Simulation summary

Ca₂O₅W in No. 5 by LAK => electron effective mass 2.97 m_0
AsO₆PSc₂ in No. 160 by r2SCAN (remark: doubtful) => electron effective mass 3.08 m_0